| Crystal | Space group | Case | Method | Remark | Result |
|---|---|---|---|---|---|
| Zn$_{2}$BeS$_{2}$Se | P3m1 | (11$\bar{2}$0) face, 3.7 Å film | PW91 | - | IP 6.3 eV |
| AlInO$_{3}$ | C2/m | - | DFT-PBEsol | - | volume 12 Å³ per atom |
| Al$_{4}$P$_{3}$N | P$\bar{4}$3m | - | PET-OMat-S (machine-learned potential) | - | bulk elastic modulus 99 GPa |
| boehmite (HAlO$_{2}$) | Cmc2$_{1}$ | atomically thin sheet, 1 layer | PBE+D3 | - | formation energy -2.3 eV atom⁻¹ |
| K5Ca2P3 | I4/mmm | - | MACE-MPA-0+D3(BJ) (machine-learned potential) | - | volume 29 Å³ per atom |
| MgO | Fm$\bar{3}$m | neutral v$_{Mg}$ defect, 54-atom cell, O-rich | revTPSS | doubtful: it includes the strain energy of another functional's geometry | defect formation enthalpy ΔH$_{f}$ 3.0 eV |
| PbTaS$_{2}$ | P6$_{3}$/mmc | neutral v$_{S}$ defect, 32-atom cell | DFT (r2SCAN) | doubtful | average DOS within approximately ±0.4 eV of the Fermi level 0.316 states/eV per atom |
| Sc3AlN4 | R-3m | Hg substituting for Al, 1 in 4 | DFT (r2SCAN) | - | M$_{tot}$ per cell 1 μ_B; largest atomic spin magnetic moment 0.122 μ_B |
| Rh | - | thin film exposing the (0001) face, about 11 Å thick, with Co for the outermost Rh | DFT-PBEsol | - | average nearest-neighbor distance 2.539 Å; out-of-plane distance between the outermost atoms 8.305 Å; nearest-neighbour separation between a substitutional atom and the host film 2.501 Å |
| TiZrCa$_{2}$O$_{6}$ | C2/m | - | DFT (LDA) | doubtful: it includes the strain energy of another functional's geometry | ΔE$_{mix}$ vs. Imma CaTiO$_{3}$ and Imma CaZrO$_{3}$ 13.27 meV/atom |
| AlBN2 | - | sheet | DFT (LDA) | - | IP 5.5 eV |
| Al$_{4}$CuRu | I422 | (100) face, 6.0 Å film | DFT-PBE | - | average nearest-neighbor distance 2.511 Å; geometric slab thickness excluding atomic radii 4.738 Å; minimum interatomic distance 2.493 Å |
| WTa | Cmmm | (100) face, 9.7 Å film | DFT-PBE | - | work function Φ 4.0 eV |
| TiHf$_{2}$CN$_{2}$ | I4/mmm | (001) face, 13.7 Å film | DFT (LDA) | - | average DOS within approximately ±0.2 eV of the Fermi level 0.292 states/eV per atom |
| WMoS2Se2 | Pm | - | DFT-PBE | doubtful: it includes the strain energy of another functional's geometry | formation energy -0.7 eV atom⁻¹ |
| Ga$_{3}$AsP$_{2}$ | Cmc2$_{1}$ | (100) face, 11.6 Å film | DFT-PBEsol | - | surface formation energy 0.8 J/m² |
| Co3Ni2 | C2/m | - | MEAM (force field) | without LO-TO splitting | ω$_{max}$(Γ) 307 1/cm |
| ZnGeAs$_{2}$ | R3m | (11$\bar{2}$0) face, 4.0 Å film | DFT-PBEsol | - | surface formation energy 0.5 J/m² |
| Au$_{3}$RbSe$_{2}$ | P$\bar{3}$m1 | Sb$_{Se}$ defect, 1 in 12 | DFT-PBE | - | lattice parameter along the a axis 6.128 Å; lattice constant c 5.901 Å; doped-site bond distance d$_{avg}$, averaged over the 3 nearest neighbours 2.631 Å; lattice volume change on a per-atom basis -0.385 % |
| Fe | - | thin film exposing the (001) face, about 10 Å thick | DFT (LDA) | - | work function Φ 4.3 eV |
| AlCsS$_{2}$ | C2/c | - | SevenNet-l3i5 (machine-learned potential) | - | bulk elastic modulus 12 GPa |
| CuPt-type Ga$_{2}$AsSb | - | (11$\bar{2}$0) face, 4.2 Å film | DFT-PBEsol | - | surface formation energy 0.5 J/m² |
| Mo$_{4}$S$_{3}$Te$_{5}$ | Pm | As$_{S}$ defect (site 1 of 3), 1 in 6 | rev-vdW-DF2 | - | substitution energy E$_{sub}$ 1.8 eV |
| PtRuGeSi | P2$_{1}$ | - | LAK | doubtful: it includes the strain energy of another functional's geometry | formation energy -0.3 eV atom⁻¹ |